Calculated properties

zinc-blende GaP [F-43m], O on P's site next to S on P's site, charge +1, spin 1/2, about Cs symmetry, nucleus: P with 4 Ga at 2.36 to 2.37 Å, 9.81 Å from the atom with the most spin
functional: DD-PBE0 on HSE06 geometries
remark: this charge is never the stable one; the isotropic part lacks core polarization
A_iso(³¹P): 7.57 MHz
dipolar ³¹P hyperfine coupling T (A∥ = A_iso + 2T): 1.36 MHz